Computed values

A silicon dopant on a hafnium site complexed with a native oxygen interstitial in orthorhombic hafnium oxide (HfO2) in No. 29 (ground-state structure at each charge state q) was studied in DFT (r2SCAN) (remark: the supercell may bias an open shell's anisotropy; not checked against measurements), where its dE_f/dε_∥ ((001) biaxial strain, tension positive, charge state +1, EF = E_VBM) equals -192 meV/% and its strain derivative of the defect formation energy under uniaxial tension along [100], charge state +1, Fermi level at the VBM equals -101 meV/%.